DFT results

Task: estimate the optB86b-vdW result for an antiparallel bilayer of CdI2-type ZnBr2 on ZrS2 in AbC CbA stacking (stacking sequence read from the bottom up, capital letters denote anions, lattice-matched by strain) (remark: not checked against measurements; sensitive to the choice of valence shells).
Answer: energy referenced to the AbC AcB stacking order 63.49 meV per unit cell and vertical distance between the nearest atomic planes of adjacent layers 3.631 Å

Task: estimate the rev-vdW-DF2 result for the AbC BaC-stacked antiparallel heterobilayer of CdI2-type ZnBr2 (top) and ZrSe2 (bottom) (stacking sequence read from the bottom up, capital letters denote anions, lattice-matched by strain) (remark: not checked against measurements; sensitive to the choice of valence shells).
Answer: energy referenced to the AbC AcB stacking order 11.12 meV per unit cell and vertical distance between the nearest atomic planes of adjacent layers 3.209 Å

Task: estimate the optB86b-vdW result for SnSSe (S-Sn-Se upward) on ZrS2, AbC BaC stacked heterobilayer (stacking sequence read from the bottom up, capital letters denote anions, lattice-matched by strain) (remark: not checked against measurements; sensitive to the choice of valence shells).
Answer: energy referenced to the AbC AcB stacking order 10.33 meV per unit cell and vertical distance between the nearest atomic planes of adjacent layers 2.999 Å